{"compound": "hexagonal WC", "system": "dilute solid solution of lutetium", "method": "DFT-r2SCAN", "W-site substitutional solution enthalpy of Lu [eV]": 2.52, "solution energy of Lu on the W site at saturation [eV]": 3.86, "volume change per Lu atom substituting for W [Å^3]": 5.9, "binding energy E_bind of the Lu–vacancy pair (Lu on the W sublattice) [eV]": 1.12}